clean MgO(100), surface Mg atom (bonded to 5 O, and to O of the adsorbate; 0.1 Å above the adsorbate-free surface's top heavy atom; one of 2 alike) beside reacted hexafluoroacetylacetone (enol) (split into C5HF6O2 (on Mg) and H (on O)), adsorbed at an areal density of 0.71/nm² / HSE06 ΔSCF on r²SCAN+rVV10 geometries (remark: its lab check passed, but had no case like this; other products may be lower) / core-level Mg 2p3/2 binding-energy shift (relative to the substrate's own line) 0.92 eV
am-Al₂O₃ with a surface F concentration of 7.2 at./nm², Mg atom (bonded to 6 C, and to 2 F of the surface) of intact adsorbed MgCp2, adsorbed at an areal density of 0.90/nm² / r²SCAN ΔSCF on r²SCAN+rVV10 geometries (remark: not checked against measurements; one small patch, and a learned potential made the glass; the surface is metastable, as it has a lower form; partly dissociated, with a bond stretched by over 18%; a bond of the surface opens) / core-level Mg 2p3/2 binding-energy shift (relative to Mg bonded to 10 C in gaseous MgCp2) 0.91 eV / initial-state part of the Mg 2p3/2 shift (relative to Mg bonded to 10 C in gaseous MgCp2) 1.40 eV / final-state (screening) part of the Mg 2p3/2 shift (relative to Mg bonded to 10 C in gaseous MgCp2) -0.49 eV
hydroxylated bixbyite In2O3(111), with 3.4 bridging OH per nm², Mg atom (in C5H5Mg; bonded to 5 C, and to 2 O of the surface) of the adsorbed product of the step O-H* + MgCp2 → O-Mg(C5H5)* + CpH, coverage 0.56 per nm² / PBEsol ΔSCF on r²SCAN+rVV10 geometries (remark: not checked against measurements; the product may have lower forms) / core-level Mg 2p3/2 binding-energy shift (relative to Mg bonded to 10 C in gaseous MgCp2) -2.04 eV